Simulation summary

LAK run on Zn₃Pt₅ in Cmmm finished: DOS within ~0.2 eV of E_F = 0.492 states/eV per atom
r²SCAN-L run on Sn₃Pd₄Hf in R3̄m finished: DOS within ~0.2 eV of E_F = 0.454 states/eV per atom
DFT (PBEsol) run on LuZn2 in P6/mmm finished: DOS within ~0.2 eV of E_F = 0.579 states/eV per atom, average Fermi velocity = 6.004 10⁵ m/s
DFT-LDA run on AlAuTi in P6₃/mmc, biaxial ε_∥ = -0.75%, (101̄0) plane finished: DOS within ~0.2 eV of E_F = 0.925 states/eV per atom
rVV10 run on Sn₃Te₄ in R3̄m finished: DOS within ~0.2 eV of E_F = 0.344 states/eV per atom
optB88-vdW run on CuZn₇ in Fmmm (remark: doubtful: the k-mesh, or the interpolation on it, may be too coarse) finished: DOS within ~0.2 eV of E_F = 0.299 states/eV per atom
hybrid DFT (HSE06) run on Al₅CuIrTa in P3m1 finished: DOS within ~0.2 eV of E_F = 0.322 states/eV per atom
DFT (PBEsol) run on Cr₃Nb₃Ge₂ in R32, same cell size and shape as V₃Cr₃Ge₂ finished: DOS within ~0.2 eV of E_F = 0.438 states/eV per atom